{"compound": "monoclinic HfO2", "space_group": "P21/c", "system": "Ba on Hf's site next to Ta on Hf's site, net spin 0 μB at charge -1 and 1 μB at charge -2", "method": "HISS", "remark": "the host also self-traps holes; such values missed their lab check", "vertical PL energy, valence band hole captured by the defect at q = -2 [eV]": 4.50}